When the reaction O-H* + HfCp(NMe2)3 → O-Hf(NMe2)3* + CpH (HfCp(NMe2)3 = (cyclopentadienyl)tris(dimethylamido)hafnium) on model SiOCH: methylated a-SiO2, 2.8 Si-CH3 nm⁻², 1.4 OH nm⁻² (slab cell with a surface area of 1.45 nm²) is calculated with r²SCAN+rVV10 (remark: this method missed its lab check on barriers; one patch of a glass that a learned potential made; the slab may have a lower form), the activation barrier (from the adsorbed state) is 1.13 eV and the transition-state energy (relative to the separated reactants) is 0.12 eV.
When the reaction CH2CH(CH3)2* → H* + CH2C(CH3)2(g) (β-hydride elimination; the group's β H atom goes to a surface Si atom that is two bonds from its site) at the two atoms of one dimer (Si-CH2CH(CH3)2 and Si-H) on otherwise clean silicon (001)-(2×1) surface (lateral cell area of 2.36 nm²) is calculated with RPBE//r²SCAN+rVV10 (remark: not checked against measurements; a state with two lone dangling bonds may have a lower, spin-polarized form), the activation barrier is 1.25 eV, the reverse barrier (from the adsorbed products) is 0.35 eV and the overall barrier (largest rise from any state to a later one, desorption included) is 1.25 eV.